trigonal GeSi10C (P3m1)
functional: AM05
modulus of rigidity (Hill average): 58.44 GPa
Hill-averaged Young's modulus: 145.6 GPa
elastic stiffness c11: 166.8 GPa
elastic stiffness c12: 59.73 GPa
elastic stiffness c13: 46.89 GPa
elastic stiffness c33: 219.6 GPa

hexagonal CuAuCa2P2 (P-6m2)
functional: HSE06
modulus of rigidity (Hill average): 44.77 GPa
Hill-averaged Young's modulus: 112.1 GPa
elastic stiffness c11: 177.2 GPa
elastic stiffness c12: 70.93 GPa
elastic stiffness c13: 32.39 GPa
elastic stiffness c33: 97.21 GPa

cubic CuCrTa2 (Fm-3m)
functional: MACE-MPA-0 (machine-learned potential)
modulus of rigidity (Hill average): 70.08 GPa
Hill-averaged Young's modulus: 192.1 GPa
elastic stiffness c11: 306.3 GPa
elastic stiffness c12: 218.7 GPa
elastic stiffness c44: 96.01 GPa
Hill-averaged Poisson ratio: 0.371

Cd2ZnS2Te (P3m1)
functional: PET-OMAD-S (machine-learned potential)
modulus of rigidity (Hill average): 17.75 GPa
Hill-averaged Young's modulus: 47.96 GPa
elastic stiffness c11: 77.01 GPa
elastic stiffness c12: 39.20 GPa
elastic stiffness c13: 37.83 GPa
elastic stiffness c33: 101.6 GPa

orthorhombic ordered Cs0.5Rb0.5O (C222_1)
functional: MACE-MPA-0 (machine-learned potential)
modulus of rigidity (Hill average): 6.43 GPa
Hill-averaged Young's modulus: 17.47 GPa
highest zone-center phonon frequency of the computed cell: 753.7 cm-1
energy of mixing ΔE_mix (reference states: CsO and RbO, both in space group Cmce): 12.04 meV/atom
Hill-averaged Poisson ratio: 0.358
speed of sound (longitudinal, polycrystalline): 2.714 km/s

ZrNbZn6 (P4/mmm)
functional: PET-OMat-S (machine-learned potential)
modulus of rigidity (Hill average): 53.92 GPa
Hill-averaged Young's modulus: 137.3 GPa
elastic stiffness c11: 142.1 GPa
elastic stiffness c12: 79.51 GPa
elastic stiffness c13: 79.20 GPa
elastic stiffness c33: 147.0 GPa

cubic Ca4Na4AsP3 (P-43m)
functional: PET-OMAD-S (machine-learned potential)
modulus of rigidity (Hill average): 20.86 GPa
Hill-averaged Young's modulus: 52.90 GPa
highest zone-center phonon frequency of the computed cell: 242.1 cm-1
energy of mixing ΔE_mix (reference states: NaCaP and NaCaAs, both in space group F-43m): 1.124 meV/atom
Hill-averaged Poisson ratio: 0.268
speed of sound (longitudinal, polycrystalline): 5.389 km/s

Nb2MnVPt4 (Cmmm)
functional: SevenNet-l3i5 (machine-learned potential)
modulus of rigidity (Hill average): 59.99 GPa
Hill-averaged Young's modulus: 164.4 GPa
Hill-averaged Poisson ratio: 0.370
speed of sound (longitudinal, polycrystalline): 4.500 km/s
isotropic aggregate VS: 2.044 km/s
θD from the mean sound velocity: 275.2 K